First-principles data

r2SCAN with independent particles and HSE06's gap, where absorption reaches 1 per μm predicts that Na3Hg6Sn4F23 [P1] (remark: by direct transitions alone, 0.18 eV above the indirect gap) has a threshold energy hν for an absorption coefficient of 1 per micron of 3.61 eV.

r2SCAN+rVV10 with independent particles and r2SCAN+rVV10's gap, where absorption reaches 1 per μm gives SnIn2MgP4 [P-42m, No. 111] (remark: by direct transitions alone, 0.15 eV above the indirect gap) a threshold energy hν for an absorption coefficient of 1 per micron of 1.15 eV.

r2SCAN+rVV10 with independent particles and HSE06's gap, where absorption reaches 1 per μm predicts that BeCs2GeSe4 [Fddd, No. 70] (remark: by direct transitions alone, 0.32 eV above the indirect gap) has a threshold energy hν for an absorption coefficient of 1 per micron of 3.21 eV.

PBEsol with independent particles and HSE06's gap, where absorption reaches 1 per μm gives Cd2B5O9I·H2O [P1, No. 1] (gap: HSE06, wavelength: 532, thickness: 500) a threshold energy hν for an absorption coefficient of 1 per micron of 4.85 eV.